Simulation summary

r2SCAN on HSE06 geometries predicts that Ti on Si's site next to interstitial O in 4H-SiC (space group P63mc) (4H polytype, charge -1, spin 1/2, on the quasi-cubic site of Si, about Cs symmetry, nucleus: Si with 4 C at 1.84 to 1.92 Å, 2.96 Å from the atom with the most spin) (remark: this charge is never the stable one; sensitive to the k-mesh; rough, as it's sensitive to the k-mesh; the isotropic part lacks core polarization) has an isotropic hyperfine constant a(²⁹Si) of 3.15 MHz and a b(²⁹Si) (A∥ = a + 2b) of -2.61 MHz.

r2SCAN-D4/SMD//B3LYP-D4 predicts that the reaction of H₃PO₄ with AlCl₂(H₂O)–SbH₂ (model compound for AlSb) that cleaves the Al–Sb linkage in aqueous solution (3 additional explicit water molecules, 1 M etchant, pathway in which the metal first binds the incoming group) (remark: this method missed its lab check; includes the metal's uptake of water; the metal may hold too few waters) has a ΔG(separated reactants → reactant complex) at 25 °C of -2.6 kJ mol⁻¹, a relative Gibbs energy of TS1 (Al-O bond forming and H transfer, 25 °C, separated reactants taken as zero) of 16.8 kJ mol⁻¹, a relative Gibbs energy ΔG of the intermediate (bond uncleaved, incoming non-water group bound to the metal, 25 °C, separated reactants as zero) of -35.8 kJ mol⁻¹, a Gibbs free energy ΔG at 25 °C of the second transition state, involving cleavage of the Al–Sb bond and 2 hydrogen transfers, referenced to infinitely separated reactants of -1.0 kJ mol⁻¹ and a relative Gibbs energy of the post-reaction complex (25 °C, separated reactants as zero) of -111.7 kJ mol⁻¹.

r2SCAN+rVV10 predicts that the band of the skeletal bend at N bonded to two C and Si (mixed with the skeletal bend at Si bonded to two C, N and O; rock of CH3 bonded to C; one mode per cell) at the reacting site after the step O-H* + SiMe3(NEt2) → O-SiMe2(NEt2)* + CH4 on hydroxylated (101) face of α-cristobalite SiO₂ with 4.9 OH nm⁻² present as single silanols (A_cell = 1.6 nm²) (remark: the product may have lower forms) has a relative contribution of the named vibration to the band of 42 %.

HSE06-D3(BJ)//r2SCAN+rVV10 gives the etch step (*Si)2(*SiH)SiBr + HBr(g) → (*Si)(*SiH)SiBr2 + *SiH (HBr breaking the Si-Si back bond) on Si(100)-(2×1):H with one H per dimer atom (1.18 nm² slab model) (remark: its k-points omit Γ, so the gap may be too wide) a computed band gap of the thin slab before the reaction step, including surface states of 2.10 eV, a vacuum-aligned HOMO level of the starting slab of -5.71 eV, an E_LUMO (slab, before reaction, vs. vacuum) of -3.61 eV, a computed electronic gap of the thin product slab (surface states included, no gas-phase products present) of 2.20 eV, an E_HOMO − E_vac of the slab (after the step, any gaseous product desorbed) of -5.90 eV and a lowest unoccupied energy level of the slab relative to vacuum after the reaction step and removal of any gaseous product of -3.70 eV.